DFT results

With r²SCAN, we obtain for an O atom (bonded to 3 In and 1 Ga; 3.18 Å from the defect) at an O vacancy holding one H (charge +1; as H on metal; the missing O was bonded to 2 In and 2 Ga; nearest metals Ga at 1.9 Å, In at 2.1 Å, In at 2.3 Å, Ga at 2.5 Å and Ga at 3.7 Å) in amorphous In-Ga-O with In:Ga = 1:2 (remark: such values missed their lab check; a learned potential made the glass; the structure isn't a minimum in HSE06) a quadrupole coupling C_Q of ¹⁷O of 2.93 MHz and a field-gradient asymmetry η of 0.67. Calculations on an O atom (bonded to 3 Ga; 2.98 Å from the defect) at interstitial H (charge +1; as a hydroxyl; nearest metals Ga at 2.3 Å, Ga at 2.6 Å, Ga at 2.7 Å, Ga at 3.1 Å and Ga at 3.3 Å) in amorphous Ga-Zn-O with Ga:Zn = 2:1 with HSE06 on r2SCAN geometries (remark: such values missed their lab check; a learned potential made the glass; includes a lasting rearrangement of the glass) yield a quadrupole coupling C_Q of ¹⁷O of 6.29 MHz. With r²SCAN, we obtain for an O atom (bonded to 2 In and 2 Zn; 2.46 Å from the defect) at an O vacancy with one H 2.2 Å away (charge -1; as H on metal; the missing O was bonded to 1 Ga and 2 Zn; the metals nearest to the vacant site are In at 1.6 Å, In at 1.8 Å, Ga at 2.5 Å, Zn at 2.6 Å and Zn at 3.2 Å) in amorphous In-Ga-Zn oxide (In:Ga:Zn = 2:1:3) (remark: such values missed their lab check; a learned potential made the glass; the structure isn't a minimum in HSE06; metals trap two of the electrons, and in HSE06 such forms are almost never as stable as charge +1; includes a lasting rearrangement of the glass) a quadrupole coupling C_Q of ¹⁷O of 1.09 MHz and a field-gradient asymmetry η of 0.21. Calculations on an O atom (bonded to 3 Ga; to 2 Ga and 1 Zn without the defect; 3.12 Å from the defect) at interstitial H (charge -1; as H on metal; nearest metals Ga at 1.5 Å, Zn at 2.8 Å, Zn at 2.9 Å, Ga at 3.1 Å and Ga at 3.2 Å) in amorphous Ga-Zn-O with Ga:Zn = 1:1 with HSE06 on r2SCAN geometries (remark: such values missed their lab check; a learned potential made the glass; usually not the lowest form at this charge) yield a quadrupole coupling C_Q of ¹⁷O of -5.49 MHz. With r2SCAN with semicore states, we obtain for an O atom (bonded to 4 Zn at 1.90 to 2.10 Å) in amorphous Ga-Zn oxide (Ga:Zn = 1:5) (defect-free, quenched sample 4) (remark: such values missed their lab check; a learned potential made the glass) a quadrupole coupling C_Q of ¹⁷O of 2.63 MHz. Calculations on an O atom (bonded to 1 In, 1 Ga and 1 Zn; 2.98 Å from the defect) at interstitial H (charge -1; as a hydroxyl; nearest metals In at 2.6 Å, In at 2.7 Å, Ga at 2.7 Å, In at 2.8 Å and In at 3.0 Å) in amorphous indium gallium zinc oxide with an atomic ratio of In:Ga:Zn = 2:1:2 with HSE06 on r2SCAN geometries (remark: such values missed their lab check; a learned potential made the glass; it may ionize in a larger cell; metals trap two of the electrons, and in HSE06 such forms are almost never as stable as charge +1; includes a lasting rearrangement of the glass; the sign means little, as η is near 1) yield a quadrupole coupling C_Q of ¹⁷O of 3.24 MHz. Calculations on an O atom (bonded to 2 Ga and 1 Zn; 2.91 Å from the defect) at interstitial H (charge -1; as a hydroxyl; nearest metals Zn at 2.2 Å, Ga at 2.6 Å, Ga at 2.7 Å, Ga at 2.8 Å and Ga at 2.9 Å) in amorphous Ga-Zn oxide (Ga:Zn = 5:1) with r²SCAN (remark: such values missed their lab check; a learned potential made the glass; metals trap two of the electrons; includes a lasting rearrangement of the glass) yield a quadrupole coupling C_Q of ¹⁷O of 5.36 MHz and a field-gradient asymmetry η of 0.22. Calculations on an O atom (bonded to 3 In and 1 Ga; 3.08 Å from the defect) at interstitial H (charge -1; as a hydroxyl; nearest metals Ga at 2.3 Å, In at 2.3 Å, In at 2.6 Å, In at 2.9 Å and Ga at 2.9 Å) in amorphous indium gallium zinc oxide with an atomic ratio of In:Ga:Zn = 3:2:1 with HSE06 on r2SCAN geometries (remark: such values missed their lab check; a learned potential made the glass; it may ionize in a larger cell; metals trap two of the electrons, and in HSE06 such forms are almost never as stable as charge +1) yield a quadrupole coupling C_Q of ¹⁷O of 2.84 MHz.